Computed values

r²SCAN+SOC run on Pt6ZrSi4 (P-6m2) finished: atomic volume = 15.2 Å³ per atom
r²SCAN-L run on RuPdNi2 (P4/mmm) (remark: doubtful: a missing or small moment may come from starting with too little spin, or none) finished: atomic volume = 12.6 Å³ per atom